Computed values

crystal, space group, system, method, result, experiment
HgIn2S4, Fd-3m, electrons, HSE06 with spin–orbit coupling, Seebeck coefficient at 900 K and a carrier concentration of 1e+18 cm⁻³ -354 uV/K; Seebeck coefficient at 900 K and a carrier concentration of 1e+19 cm⁻³ -172 uV/K, -
SrCa3Ge2, "Pmc2_1, no. 26", hole transport, HSE06 with spin–orbit coupling, Seebeck coefficient at 600 K and a carrier concentration of 1e+18 cm⁻³ 568 uV/K; Seebeck coefficient at 600 K and a carrier concentration of 1e+19 cm⁻³ 372 uV/K; Seebeck coefficient at 600 K and a carrier concentration of 1e+20 cm⁻³ 186 uV/K; Seebeck coefficient at 600 K and a carrier concentration of 1e+21 cm⁻³ 65 uV/K, -
ferroelectric LiNbO3, R3c, -, r²SCAN, highest longitudinal-optic (LO) polar mode frequency 864 cm^-1, -
CdZnSi2P4, I-4, at 300 K, r²SCAN, phonon frequency at 50% of cumulative κ_lat (grain size 100 nm) 65 cm^-1; phonon frequency at 90% of cumulative κ_lat (grain size 100 nm) 199 cm^-1, -
4H-ZnS, -, -, r²SCAN, Kurtz–Perry effective second-harmonic generation coefficient d_KP 5.77 pm/V; d_max for E(2ω) ∥ E(ω) 11.4 pm/V; Miller's rule coefficient Δ 0.067 pm/V, -
CaRuO4, Pbcn, at 600 K, r²SCAN, frequency ω at which the normalized cumulative κ_L reaches 50% 66 cm^-1; frequency ω at which the normalized cumulative κ_L reaches 90% 266 cm^-1, -
LaZr2Pd9, P4/mmm, -, r²SCAN, temperature coefficient of resistivity at 300 K 0.36 % per K; specific electrical resistance at 77 K 1.1 micro-ohm cm; lowest 8 nm nanowire resistivity among the three axes at 300 K 14 micro-ohm cm; 300 K current-weighted mean free path of conduction electrons 55 nm; Drude scattering time τ at 300 K 66 fs; electronic thermal conductivity κ_e at 300 K estimated using the Wiedemann-Franz law 110 W/mK, -
AgBi2O4, "P4/ncc, no. 130", at a temperature of 600 K, r²SCAN, phonon frequency at 50% of cumulative κ_lat (grain size 100 nm) 37 cm^-1; phonon frequency at 90% of cumulative κ_lat (grain size 100 nm) 221 cm^-1, -
MgS, "R3m, no. 160", -, HSE, ε_inf 3.73; refractive index n 1.93; refractive index anisotropy (Δn) 0.020; reflectivity below the band gap 0.101; electronic part of the polarisability (α_el) 5.16 Å³ per formula unit, "MgS (halite structure, Fm-3m): refractive index 2.27 (at 589 nm); MgS (rock-salt, Fm-3m): electronic permittivity 5.11"
SrPtIn6, P4/mmm, -, PBEsol with spin–orbit coupling, ⟨v_F²⟩^(1/2) 0.83 ×10⁶ m/s; electron–phonon coupling-weighted log-average phonon energy ħω_log 7.8 meV; coupling-weighted RMS phonon energy 11 meV; electron-phonon coupling constant λ times mean square phonon energy 46 meV²; energy below which phonons contribute 50% of the EPC constant λ 8.1 meV; energy of the highest-frequency phonon mode 24 meV, -
calcite-type AlBO3, R-3c, holes, HSE06 with spin–orbit coupling, Seebeck coefficient at 900 K and a carrier concentration of 1e+18 cm⁻³ 823 uV/K; Seebeck coefficient at 900 K and a carrier concentration of 1e+19 cm⁻³ 625 uV/K; Seebeck coefficient at 900 K and a carrier concentration of 1e+20 cm⁻³ 428 uV/K; Seebeck coefficient at 900 K and a carrier concentration of 1e+21 cm⁻³ 239 uV/K, -
SnWO4, "P2_1/c, no. 14", electrons as charge carriers, HSE06 with spin–orbit coupling, Seebeck coefficient at 600 K and a carrier concentration of 1e+18 cm⁻³ -737 uV/K; Seebeck coefficient at 600 K and a carrier concentration of 1e+19 cm⁻³ -538 uV/K; Seebeck coefficient at 600 K and a carrier concentration of 1e+20 cm⁻³ -340 uV/K; Seebeck coefficient at 600 K and a carrier concentration of 1e+21 cm⁻³ -149 uV/K, -
CdI2-type ZrSe2, -, electrons as charge carriers, HSE06 with spin–orbit coupling, maximum S²σ/τ at 300 K for abs(S) ≥ 100 μV/K 20 ×10¹⁰ W/(m K² s), -
SrGe2O5, "C2/c, no. 15", electrons as charge carriers, HSE06 with spin–orbit coupling, Seebeck coefficient at 600 K and a carrier concentration of 1e+18 cm⁻³ -448 uV/K; Seebeck coefficient at 600 K and a carrier concentration of 1e+19 cm⁻³ -254 uV/K; Seebeck coefficient at 600 K and a carrier concentration of 1e+20 cm⁻³ -94 uV/K, -
UNi4In, F-43m, -, r²SCAN, computed energy gap 0.00 eV, -
Zr4C2SbSe, P-6m2, -, r²SCAN, unscreened plasma energy ħω_pl 3.8 eV; ⟨v_F²⟩^(1/2) 0.49 ×10⁶ m/s; electron–phonon coupling-weighted log-average phonon energy ħω_log 16 meV; coupling-weighted RMS phonon energy 26 meV; electron-phonon coupling constant λ times mean square phonon energy 390 meV²; energy below which phonons contribute 50% of the EPC constant λ 15 meV, -
LuRu3O9, "P2_1/m, no. 11", -, r²SCAN, E_form -1.61 eV atom⁻¹, -
Zr4C3, C2/m, -, r²SCAN, unscreened plasma energy ħω_pl 3.3 eV; ⟨v_F²⟩^(1/2) 0.44 ×10⁶ m/s; electron–phonon coupling-weighted log-average phonon energy ħω_log 34 meV; coupling-weighted RMS phonon energy 43 meV; electron-phonon coupling constant λ times mean square phonon energy 590 meV²; energy below which phonons contribute 50% of the EPC constant λ 30 meV, -
ZnAlBS4, "I-4, no. 82", -, r²SCAN, Kurtz–Perry effective second-harmonic generation coefficient d_KP 6.67 pm/V; d_max for E(2ω) ∥ E(ω) 9.11 pm/V; Miller's rule coefficient Δ 0.093 pm/V, -
CaF2, "P4_2/mnm, no. 136", -, r²SCAN, mean force-constant self-term for Ca 161 N/m; mean force-constant self-term for F 85 N/m, -
NaHoSe2, "R-3m, no. 166", hole transport, HSE, Seebeck coefficient at 900 K and a carrier concentration of 1e+18 cm⁻³ 716 uV/K; Seebeck coefficient at 900 K and a carrier concentration of 1e+19 cm⁻³ 518 uV/K; Seebeck coefficient at 900 K and a carrier concentration of 1e+20 cm⁻³ 324 uV/K; Seebeck coefficient at 900 K and a carrier concentration of 1e+21 cm⁻³ 150 uV/K, -
Y3AlO6, "R-3, no. 148", at a temperature of 600 K, r²SCAN, heat-carrier mean free path (median) 27 nm; median group velocity v_g of the heat carriers 3.5 km/s; median heat-carrier lifetime 6.9 ps, -
Lu2TiO5, "C2/c, no. 15", electrons as charge carriers, r²SCAN with spin–orbit coupling, Seebeck coefficient at 600 K and a carrier concentration of 1e+18 cm⁻³ -789 uV/K; Seebeck coefficient at 600 K and a carrier concentration of 1e+19 cm⁻³ -590 uV/K; Seebeck coefficient at 600 K and a carrier concentration of 1e+20 cm⁻³ -392 uV/K; Seebeck coefficient at 600 K and a carrier concentration of 1e+21 cm⁻³ -196 uV/K, -
U4CoGa12, "Im-3m, no. 229", -, r²SCAN, vibrational free energy at 50 K 25 meV atom⁻¹; vibrational free energy at 100 K 21 meV atom⁻¹; vibrational free energy at 200 K -1 meV atom⁻¹; vibrational free energy at 298 K -34 meV atom⁻¹; vibrational free energy at 600 K -179 meV atom⁻¹; vibrational free energy at 1000 K -431 meV atom⁻¹, -